First-principles data

(110) cubic ZnNiCoGe surface (No. 216), 4.0 Å film by r²SCAN => near-Fermi-level density of states (DOS, window half-width ≈ 0.2 eV) 0.435 states/eV per atom, degree of spin polarisation around EF -15.03 %, largest single-site spin moment (m_max) 1.759 μ_B